Simulation summary

When SnPdAc [Imm2, orthorhombic] is calculated with PBEsol, quasi-harmonic to first order, the α_L (directional mean, 300 K, PBEsol) is 14.8 10⁻⁶/K, the average linear thermal expansion coefficient from 300 to 1000 K calculated with PBEsol is 15.2 10⁻⁶/K, the PBEsol Grüneisen parameter γ at 300 K is 1.93 and the α_V B_T (300 K, PBEsol) is 3.09 MPa/K.
When Ti₃Te₄ [C2/m, monoclinic] is calculated with r2SCAN+rVV10, the density is 6.30 g/cc, the energy above the lowest-energy combination of other phases is -23 meV/atom, the cohesive energy E_c is 4.41 eV atom⁻¹ and the density of states at the Fermi energy is 0.56 per eV per atom.
We ran PBE on CuNaAs [P6₃/mmc, hexagonal] (wavelength: 1550, thickness: 10) and found that its smallest principal value of ħω_p is 2.48 eV, its width of the transparency window above the lowest plasmon is 0.20 eV, its R at 1550 nm is 74 %, its localized surface plasmon resonance quality factor −ε_1/ε_2 at 1550 nm is 1.14, its lightness in CIE L*a*b* colour space is 64 and its colour coordinate a* is 44.
We ran r2SCAN+rVV10 on BaSi3 [P21/m] and found that its heat of formation is -0.3 eV atom⁻¹.
When PdKSb [Cmcm, orthorhombic] is calculated with r2SCAN, the heat of formation is -0.6 eV atom⁻¹.
We ran r2SCAN+rVV10 on Li₄NaSb₄ [Immm, orthorhombic] and found that its calculated VBM–CBM gap is 0.0 eV.
When BiCs₃ [Fm3̄m, cubic] is calculated with r2SCAN+rVV10, the volume is 49 Å³ per atom.
When LaSBr [P6̄2m, hexagonal] is calculated with r2SCAN, the electronic dielectric constant is 5.97, the frequency of the softest optical mode at the Brillouin-zone center is 62 cm^-1, the wavenumber of the highest vibrational mode at the Brillouin zone center with TO–LO splitting is 296 cm^-1 and the average frequency of the IR-active modes is 111 cm^-1.
We ran r2SCAN on PaLi₅O₅ [C2/m, monoclinic] and found that its net spin moment is 0.0 μB/atom.
We ran r2SCAN on Zn₂AuRb [R3̄m, rhombohedral] and found that its net spin moment is 0.0 μB/atom.
We ran r2SCAN on ScRh2Sn [Fm-3m] and found that its volume is 16 Å³ per atom.
We ran r2SCAN+rVV10 on Y₄NaSe₅ [R3̄m, rhombohedral] and found that its volume is 24 Å³ per atom.